Simulation summary

Task: estimate the DFT-HSE06 result for Li2KICl2 (I-42m) (lattice fixed to that of Li2TlICl2).
Answer: mean distance to the nearest neighbour 2.633 Å and mean distance from the K site to its 8 nearest neighbours 3.553 Å

Q: What does DFT-r2SCAN give for Sn2TiGe3Se12 (P1) (lattice fixed to that of Sn2SiGe3Se12)?
A: The mean distance to the nearest neighbour is 2.386 Å and the mean distance from the Ti site to its 4 nearest neighbours is 2.404 Å.

Task: estimate the r2SCAN+D3(BJ) result for C6H12AgN2O8 (P-1) (+2.4% biaxial strain in the (001) plane, other dimensions held).
Answer: mean distance to the nearest neighbour 1.155 Å, shortest distance from N to its first shell of neighbours 1.287 Å and longest distance from N to its first shell of neighbours 1.352 Å

Task: estimate the DFT-r2SCAN result for AgPO3 (R-3) (lattice fixed to that of AgVO3).
Answer: mean distance to the nearest neighbour 1.915 Å and mean distance from the P site to its 3 nearest neighbours 1.799 Å

Q: What does DFT-r2SCAN give for AuGeSb (F-43m) (+3% strain along the [110] axis, no transverse cell relaxation)?
A: The mean distance to the nearest neighbour is 2.835 Å, the shortest distance from Au to its first shell of neighbours is 2.827 Å and the longest distance from Au to its first shell of neighbours is 2.901 Å.

Q: What does DFT-r2SCAN give for BAl6P2As5 (Imm2) (+1% biaxial strain in the (001) plane, other dimensions held)?
A: The mean distance to the nearest neighbour is 2.383 Å, the shortest distance from Al to its first shell of neighbours is 2.381 Å and the longest distance from Al to its first shell of neighbours is 2.448 Å.

Q: What does DFT-PBEsol give for hexagonal close-packed Ni (+3% strain along the [0001] axis, no transverse cell relaxation)?
A: The mean distance to the nearest neighbour is 2.446 Å, the shortest distance from Ni to its first shell of neighbours is 2.446 Å and the longest distance from Ni to its first shell of neighbours is 2.504 Å.

Task: estimate the r2SCAN+D3(BJ) result for TiVPb2S8 (P-3m1) (lattice fixed to that of TiVSn2S8).
Answer: mean distance to the nearest neighbour 2.518 Å and mean distance from the Pb site to its 6 nearest neighbours 2.607 Å